We ran DFT-r2SCAN on TiGa2 [I41/amd] and found that its r2SCAN λ⟨ω²⟩ with spin-orbit correction where applied is 126 meV² and its logarithmic average phonon frequency ω_log is 21.1 meV. We ran Eliashberg theory (on r2SCAN's linear response, with PBEsol's spin-orbit correction) on rhombohedral Ta3C [R-3m] and found that its r2SCAN λ⟨ω²⟩ with spin-orbit correction where applied is 210 meV² and its logarithmic average phonon frequency ω_log in r2SCAN, including any spin-orbit correction is 9.6 meV.